Computed values

crystal & case & functional & remark & (+2/+1) charge transition level above the VBM of In0.5Ga0.5As [eV] \\
\hline
O on As's site with added H near the interface of Al2O3 on As-terminated In0.5Ga0.5As(001) & 4.4 Å into the In0.5Ga0.5As from interface 1, the upper As-terminated (001) face of In0.5Ga0.5As against Al2O3 & TASK & one site in one model; a metastable level in HSE06; its depth differs with its charge; the same calculation in HSE06 missed its lab check & 0.06 \\